Computed values

AlCu2Ta (space group P4/mmm); DFT (PBEsol); shear modulus (VRH average) 71.30 GPa; E_VRH 187.5 GPa; elastic stiffness coefficient c11 225.9 GPa; elastic stiffness coefficient c12 146.4 GPa; elastic stiffness coefficient c13 143.6 GPa; elastic stiffness coefficient c33 203.4 GPa
La3Bi2S (space group Immm); r2SCAN meta-GGA; volume per atom 33.1 Å3/atom
NiSbAs (space group P21/c), keeping the IrSbAs lattice; DFT-LDA; DOS within ~0.4 eV of EF 0.525 states/eV per atom
Ga2InScN4 (space group P3m1), at p = 1.5 GPa; r2SCAN meta-GGA; volume per atom 13.1 Å3/atom
NiTi6As2 (space group P-62m); DFT (PBEsol); theoretical electronic band gap 0.00 eV
Zn2AgMg (space group I4/mmm); BEEF-vdW; volume per atom 17.4 Å3/atom
Zn5Ti (space group Cmmm), keeping the HfZn5 lattice; HSE06 hybrid DFT (remark: without LO-TO splitting); highest optical phonon frequency at Γ 238 cm⁻¹
CdI2-type NiO2, shear strain of +3% between the [11-20] and [0001] directions; RS-DDH; theoretical smallest direct gap 2.518 eV
BeCdSn2Sb4 (space group I-4); DFT (PBEsol); lowest zone-centre optic mode frequency (negative when imaginary) 42.83 cm⁻¹
Sr2GeO4 (space group I4/mmm), ε_biax = +1% in the (001) plane; HSE06 hybrid DFT; theoretical smallest direct gap 4.875 eV
SnHfMg4O8 (space group F-43m); r2SCAN meta-GGA; lowest zone-centre optic mode frequency (negative when imaginary) 136.4 cm⁻¹; orientation-averaged phonon thermal conductivity at 300 K 18.85 W/mK; average lattice thermal conductivity of the isotopically pure crystal at 300 K 19.27 W/mK
TiMo4AlC2 (space group P-6m2), on the lattice of TiNb4AlC2; r2SCAN meta-GGA; DOS within ~0.2 eV of EF 0.650 states/eV per atom